Calculated properties

1. K2AgBi (Cmcm): r2SCAN+rVV10 average on-site force constant of K 24 N/m, average on-site force constant of Ag 53 N/m, average on-site force constant of Bi 77 N/m
2. In3GaO6 (R-3), at T = 600 K: r2SCAN meta-GGA median mean free path (MFP) of heat-conducting phonons 46 nm, v_median of heat-carrying phonons 3.1 km/s, median relaxation time of heat-carrying phonons 12 ps
3. Cu2MgO4 (I4_1/amd): r2SCAN meta-GGA root-mean-square displacement of copper along the c axis at 298 K 0.095 angstrom, root-mean-square displacement of copper perpendicular to the c axis at 298 K 0.073 angstrom, root-mean-square displacement of magnesium along the c axis at 298 K 0.092 angstrom, root-mean-square displacement of magnesium perpendicular to the c axis at 298 K 0.089 angstrom, root-mean-square displacement of oxygen along the c axis at 298 K 0.115 angstrom, root-mean-square displacement of oxygen perpendicular to the c axis at 298 K 0.082 angstrom
4. Rb2LiPO4 (Cmc2_1), at T = 300 K: r2SCAN meta-GGA phonon frequency at 50% of cumulative κ_lat (grain size 100 nm) 48 cm⁻¹, phonon frequency at 90% of cumulative κ_lat (grain size 100 nm) 174 cm⁻¹